DFT results

monoclinic (P21/c) Hf0.5Zr0.5O2 with Ga on 9.38% of the cation sites and P on 9.38% of the cation sites, stress-free, one quasi-random Hf13Zr13Ga3P3O64 cell | r²SCAN+rVV10 (remark: not checked against measurements) | B_H: 180 GPa | Hill-averaged shear modulus: 77 GPa